Simulation summary

compound & symmetry & system & method & remark & result \\
\hline
InGa3Se4 & - & Si substituting for Ga (site 1 of 3) in a sheet, 5.56% Si & GGA-PBEsol & doubtful & work function 3.88 eV \\
Ca5In & P4/mmm & - & mBEEF & - & density of states within about 0.4 eV of the Fermi level 0.794 states/eV per atom \\
Br4CsF4Rb3 & No. 38 & - & PET-MAD-S 1.6 (machine-learned potential) & - & transverse speed of sound in a polycrystal 1.503 km/s; elastic Debye temperature 165.3 K \\
MgO6Ta2 & No. 136 & Re-on-Ta substitution, 1 in 8 & r2SCAN+rVV10 & - & substitution energy 5.80 eV \\
AlCu3S4 & No. 121 & neutral vacant Cu site (site 2 of 2), 40-atom cell & r2SCAN meta-GGA & - & mean outward shift of the defect site's first shell of neighbours -0.009 Å; largest shift of a host atom 0.050 Å \\
CMg2Sc6 & No. 225 & neutral vacant Mg site, 36-atom cell & r2SCAN meta-GGA & doubtful: the average over energy may be far from the value at the Fermi level itself, and can even change the other way & density of states within about 0.4 eV of the Fermi level 1.024 states/eV per atom \\
Ag3PSe4 & No. 31 & Au-on-Ag substitution (site 1 of 2), 16.7% Au & DD-PBE0 & - & theoretical widest gap near the Fermi level 1.061 eV; theoretical gap between filled and empty levels 1.061 eV \\
Au3InSbBi & P21/m & - & HSE06 hybrid DFT & - & density of states within about 0.4 eV of the Fermi level 0.364 states/eV per atom \\
ScPd5Te & P4/mmm & neutral C interstitial, 28-atom cell & OFR2 & - & density of states within about 0.4 eV of the Fermi level 0.449 states/eV per atom \\
Co4NiPt5 & No. 123 & - & GGA-PBEsol & - & density of states within about 0.2 eV of the Fermi level 1.102 states/eV per atom; spin polarisation near the Fermi level -56.00 %; shear modulus (Hill average) 124.6 GPa; Young's modulus (Hill average) 321.1 GPa; elastic constant C11 468.3 GPa; elastic constant C12 119.3 GPa \\
rock-salt CdSe & - & Li-on-Cd substitution, 1 in 16 & r2SCAN meta-GGA & - & lattice constant a 5.682 Å; mean distance from the doped site to its 6 nearest neighbours 2.873 Å; change in volume per atom -0.732 % \\
Nb4W3 & No. 1 & neutral vacant Nb site (site 2 of 4), 35-atom cell & HSE06 hybrid DFT & - & density of states within about 0.4 eV of the Fermi level 0.687 states/eV per atom \\
O3VY & No. 62 & (100) surface plane, 8.4 Å film & PET-OMat-S (machine-learned potential) & - & surface energy 1.32 J/m² \\
AgAuSc & No. 123 & (110) surface plane, 9.9 Å film & SCAN+rVV10 & - & work function 4.24 eV \\
AlIn2N3 & No. 119 & (100) surface plane, 6.7 Å film & HSE06 hybrid DFT & - & mean distance to the nearest neighbour 1.977 Å; distance between the film's outermost nuclei 5.271 Å; shortest distance between two atoms 1.837 Å \\
BiOPSr4 & No. 107 & Sn-on-Bi substitution, 1 in 5 & PET-OMat-S (machine-learned potential) & - & substitution energy 1.04 eV \\